Computed values

Task: estimate the r2SCAN result for Zn5CoTi6 (Immm, No. 71).
Answer: Ti 3d orbital occupancy per atom 3.2, centroid of the occupied Ti 3d PDOS (EF = 0) -1.49 eV, Co 3d orbital occupancy per atom 7.7, centroid of the occupied Co 3d PDOS (EF = 0) -2.37 eV, Zn 3d orbital occupancy per atom 9.9 and centroid of the occupied Zn 3d PDOS (EF = 0) -7.32 eV